{"formula": "gas-phase ion-pair dissociation e⁻ + RuOF → RuO⁺ + F⁻ + e⁻", "xc": "PBE0-D3(BJ)//ωB97X-D3(BJ)", "remark": "not checked against measurements; a ground state's spin is unsure", "0 K thermochemical threshold energy [eV]": 10.00}
{"formula": "gas-phase dissociative electron attachment e⁻ + CuCp(OH2) → CuCp⁻ + H2O", "xc": "B2GP-PLYP-D3(BJ)//ωB97X-D3(BJ)", "remark": "not checked against measurements; a structure keeps a stray imaginary mode", "0 K thermochemical threshold energy [eV]": 0.08}
{"formula": "dissociative electron attachment to gas-phase SiF2BrI yielding SiF2I⁻ + Br", "xc": "B2GP-PLYP-D3(BJ)//ωB97X-D3(BJ)", "remark": "not checked against measurements", "0 K thermochemical threshold energy [eV]": 1.15}
{"formula": "O⁺ fragment ion production via e⁻ + P(O)H2 → PH2 + O⁺ + 2e⁻ in the gas phase", "xc": "B2GP-PLYP-D3(BJ)//ωB97X-D3(BJ)", "remark": "not checked against measurements", "0 K thermochemical threshold energy [eV]": 18.23}
{"formula": "gas-phase dissociative ionization e⁻ + Zn(allyl)Cl → ZnCl⁺ + allyl + 2 e⁻", "xc": "ωB97M-V//ωB97X-D3(BJ)", "remark": "not checked against measurements", "0 K thermochemical threshold energy [eV]": 11.36}
{"formula": "the gas-phase dissociative ionization e⁻ + NbF5(PH3) → NbF5⁺ + PH3 + 2 e⁻", "xc": "ωB97M-V//ωB97X-D3(BJ)", "remark": "not checked against measurements", "0 K thermochemical threshold energy [eV]": 13.68}
{"formula": "gas-phase dissociative electron attachment e⁻ + MoCp2(OMe) → MoCp(OMe) + Cp⁻", "xc": "PBE0-D3(BJ)//ωB97X-D3(BJ)", "remark": "not checked against measurements", "0 K thermochemical threshold energy [eV]": 1.37}
{"formula": "reaction SeCl(NH2)(g) + e⁻ → SeCl⁺(g) + NH2⁻(g) + e⁻", "xc": "B2GP-PLYP-D3(BJ)//ωB97X-D3(BJ)", "remark": "not checked against measurements", "0 K thermochemical threshold energy [eV]": 11.17}